Simulation summary

When tetragonal barium peroxide [I4/mmm, no. 139] is calculated with r2SCAN (remark: doubtful), the calculated band gap is 2.74 eV. When C₃Hf₈N₃ [C2/m, no. 12] (biaxial ε_∥ = +2%, (001) plane) is calculated with r2SCAN, the density of states within about 0.4 eV of the Fermi level is 0.409 states/eV per atom, the energy relative to the unstrained cell is 12.84 meV/atom and the mean in-plane stress, positive in tension is 7.717 GPa. We ran PBEsol on SnMgSiGeN4 [Cm] (+2% biaxial strain in the (001) plane, other dimensions held) and found that its mean electron mass is 0.59 m_e. When ordered Hf₁.₅Zr₀.₅N [Amm2, no. 38] is calculated with PET-OMAD-S (machine-learned potential), the volume is 15.2 Å³/atom. We ran Stillinger-Weber (force field) on 8H-zinc sulfide (biaxial ε_∥ = -1.2%, (0001) plane) and found that its energy relative to the unstrained cell is 2.080 meV/atom and its mean in-plane stress, positive in tension is -1.530 GPa. When the tantalum niobium nitride Ta₂NbN₃ [P3, no. 143] is calculated with r2SCAN, the lattice constant a is 5.216 Å, the lattice constant c is 5.819 Å, the density is 12.03 g/cm³, the mean distance to the nearest neighbour is 2.085 Å, the shortest distance from Nb to its first shell of neighbours is 2.053 Å and the longest distance from Nb to its first shell of neighbours is 2.184 Å. We ran PBEsol on the magnesium zinc sulfide MgZn₂S₃ [P3m1, no. 156] and found that its density is 3.425 g/cm³, its mean distance to the nearest neighbour is 2.338 Å, its lattice constant a is 3.852 Å, its lattice constant c is 9.482 Å and its mean distance from the S site to its 4 nearest neighbours is 2.363 Å. When the cadmium indium gallium selenide CdInGaSe₄ [P222, no. 16] is calculated with PBEsol+D3(BJ), the calculated band gap is 0.92 eV.